Computed values

Formula; Symmetry; Functional; Width of the hyperbolic frequency range [eV]; Mean imaginary part of the interband dielectric function from 800 to 2500 nm
intermetallic La₄Ni₂In₃; P2/m; DFT-r2SCAN; 0.00; 38
intermetallic EuPdCd; Pnma; DFT-r2SCAN; 0.00; 38
Pt2AgZn6; C2/m; DFT-r2SCAN; 0.00; 39
intermetallic La₄Ni₃Ir; Pmm2; DFT-r2SCAN; 0.00; 27